{"compound": "an extra Sn atom in organosilicate glass (SiCOH) with CH2 as a quarter of its bridges", "system": "charge +2, Fermi level at mid-gap, mean over cells' lowest sites", "method": "r²SCAN+rVV10 on r²SCAN geometries", "remark": "not checked against measurements; the glass is a bond-switching model", "insertion energy relative to bulk Sn [eV]": 3.89, "solution energy relative to a free Sn atom [eV]": 0.51}
{"compound": "F on O's site in amorphous Ga-Zn oxide (Ga:Zn = 5:1)", "system": "at an O site originally bonded to Ga at 1.85 Å, Ga at 1.86 Å, Ga at 1.96 Å", "method": "DD-PBE0", "remark": "a learned potential made the glass; not checked against measurements; one site in one model; may include the glass's own relaxation", "Ec − ε(+1/−1) [eV]": 0.37}
{"compound": "amorphous In-Ga-Zn oxide (In:Ga:Zn = 2:1:1)", "system": "Zn atom (bonded to 4 O at 1.88 to 2.02 Å), defect-free, quenched sample 5", "method": "HSE06 on r²SCAN geometries", "remark": "such values missed their lab check; a learned potential made the glass", "⁶⁷Zn quadrupolar coupling constant C_Q [MHz]": 16.2}
{"compound": "amorphous HfO₂ with 6.7 OH groups/nm²", "system": "surface Hf atom (bonded to 6 O, and to O of the adsorbate; 3.2 Å below the adsorbate-free surface's top heavy atom) beside intact adsorbed SiMe3(OEt), coverage 0.84 per nm²", "method": "HSE06 ΔSCF on r²SCAN+rVV10 geometries", "remark": "its lab check passed, but had no case like this; one small patch, and a learned potential made the glass; its calibration, in a metal, may not carry over; less sure for a transition metal in a compound", "Hf 4f7/2 core-level binding energy (CLBE, from the surface's pre-adsorption vacuum level, aligned to one measured peak) [eV]": 20.84}
{"compound": "gas-phase dissociative electron attachment e⁻ + In(OMe)2 → In(OMe) + OCH3⁻", "method": "B2GP-PLYP-D3(BJ)//ωB97X-D3(BJ)", "remark": "not checked against measurements", "thermochemical threshold at 0 K [eV]": -0.41}
{"compound": "aqueous hydrolysis of the silicon model compound SiHF₂-SiH₃ at the Si-Si bond", "system": "3 further explicit waters, in pure water, associative path", "method": "ωB97M-V/SMD//B3LYP-D4", "remark": "this method missed its lab check", "Eel(reactant complex) − Eel(separated reactants) [kJ/mol]": -26.1, "E_elec rel. to isolated reactants (TS1, Si-O formation, 2 × H transfer) [kJ/mol]": 1.5, "electronic energy of INT (adduct) relative to infinitely separated reactants [kJ/mol]": -27.4, "electronic energy of the second transition state relative to the separated reactants (Si-Si breaks and 3 H transfers) [kJ/mol]": 41.5, "electronic energy ΔE of the product complex referenced to the free reactants [kJ/mol]": -141.0}
{"compound": "gaseous Hdmamp⁺", "system": "doublet, cation of: 1-dimethylamino-2-methyl-2-propanol", "method": "ωB97X-D3(BJ)", "shortest distance between bonded carbon and hydrogen atoms [Å]": 1.095, "r_max(C–H) [Å]": 1.105, "C–N bond length [Å]": 1.444, "shortest C–C bond [Å]": 1.529, "greatest internuclear distance between two C atoms bonded to each other [Å]": 1.562, "C–O bond length [Å]": 1.425}
{"compound": "C", "space_group": "Fd-3m", "system": "interstitial Co", "method": "r²SCAN", "net atomic charge of Co from Bader analysis, defect charge state +1 [e]": 0.80, "net atomic charge of Co from Bader analysis, defect charge state 0 [e]": 0.68, "net atomic charge of Co from Bader analysis, defect charge state -1 [e]": 0.57}